crystal & case & functional & remark & mean bond distance of the stretching bonds [Å] \\
\hline
α-cristobalite SiO$_2$(101) surface with 4.9 single silanol groups per nm² & band of the Si-O stretch of O bonded to Hf and Si (one mode per cell) at the reacting site after the step O-H* + HfCp2Me2 → O-Hf(C5H5)2Me* + CH4, 1.6 nm² cell & PBEsol & the product may have lower forms & 1.611 \\